orthorhombic CsLiB<sub>2</sub>C<sub>14</sub> in Pmm2, No. 25 was studied in r2SCAN meta-GGA, where its ΔH<sub>f</sub> equals -0.1 eV per atom. Within r2SCAN meta-GGA, cubic Tb<sub>6</sub>Mg<sub>23</sub> in Fm-3m, No. 225 is found to have a G of 23 GPa and a Young modulus of 58 GPa. orthorhombic CuMg<sub>8</sub>Ni<sub>15</sub>O<sub>24</sub> in Cmm2, No. 35 was studied in r²SCAN+U, where its volumetric mass density equals 5.73 g/cc and its energy relative to competing phases equals 15 meV atom⁻¹. Within r2SCAN meta-GGA, cubic CsK<sub>7</sub>Si<sub>8</sub> in Pa-3, No. 205 is found to have an electronic contribution to the dielectric constant from r2SCAN of 5.22. Within r²SCAN+rVV10, IrSbP in P21/c is found to have a net magnetization of 0.0 μ_B/atom. trigonal Tl<sub>2</sub>WO<sub>4</sub> in P-3m1, No. 164 was studied in HSE06 hybrid DFT, where its calculated band gap equals 4.2 eV. Within r2SCAN meta-GGA, the rhombohedral PbScIn<sub>5</sub>Hf(BO<sub>3</sub>)<sub>8</sub>(0001) surface in R3, No. 146 is found to have a γ<sub>surf</sub> of 0.4 J m⁻². Within r²SCAN+D4, trigonal La<sub>6</sub>GaTe<sub>5</sub> in P-3m1, No. 164 is found to have a volumetric mass density of 6.35 g/cc, an energy relative to competing phases of 61 meV atom⁻¹ and a density of states at the Fermi level of 0.62 per eV per atom. Within r²SCAN+rVV10, AgInGa4Se8 in P1 is found to have a volumetric mass density of 5.30 g/cc and a crystal binding energy relative to isolated atoms of 3.46 eV per atom. Within r2SCAN meta-GGA, CsTh2Co2Ni4Si4As2 in I4/mmm is found to have a volumetric mass density of 7.37 g/cc, an energy relative to competing phases of 100 meV atom⁻¹, a crystal binding energy relative to isolated atoms of 4.99 eV per atom and a density of states at the Fermi level of 0.55 per eV per atom. Within r2SCAN meta-GGA, the hexagonal Mg<sub>2</sub>WMoN<sub>4</sub>(10-10) surface in P-6m2, No. 187 (remark: may be polar) is found to have a γ<sub>surf</sub> of 2.7 J m⁻². tetragonal BaSc<sub>5</sub>Ru<sub>4</sub> in P4/nmm, No. 129 was studied in r2SCAN meta-GGA (remark: the magnetic order is undecided), where its maximum atomic magnetic moment μ<sub>max</sub> equals 0.09 μ_B, its saturation magnetization equals 0.01 T and its Fermi-level spin polarization magnitude equals 3 %. tetragonal Co<sub>2</sub>O(PO<sub>4</sub>) in I4<sub>1</sub>/amd, No. 141 was studied in r2SCAN meta-GGA, where its maximum atomic magnetic moment μ<sub>max</sub> equals 2.68 μ_B, its saturation magnetization equals 0.00 T, its Fermi-level spin polarization magnitude equals 0.00 % and its ferromagnetic stabilization energy relative to the lowest competing magnetic order equals -122 meV per magnetic atom. Within r2SCAN meta-GGA, rhombohedral AuHf<sub>2</sub>(PO<sub>4</sub>)<sub>3</sub> in R-3c, No. 167 is found to have an average volume per atom of 14 Å^3/atom. tetragonal MnSn<sub>2</sub> in I4/mcm, No. 140 was studied in r2SCAN meta-GGA, where its net magnetization equals 0.0 μ_B/atom. orthorhombic Zr<sub>36</sub>O<sub>37</sub> in Amm2, No. 38 was studied in r2SCAN meta-GGA, where its K<sub>0</sub> equals 211 GPa.